First-principles data

When Nb4Pt intermetallic [C2/m] is calculated with HSE06 hybrid DFT, the cell volume per atom is 17 A^3/atom.